DFT results

the reactant complex of the gas-phase abstraction Ru(CH3)Cp(CO)2 + CH3 → Ru(CH2)Cp(CO)2 + CH4, doublet by r2SCAN-D4//ωB97X-D3(BJ) (remark: not checked against measurements) -> enthalpy relative to the separated reactants at 298 K -1.4 kJ mol⁻¹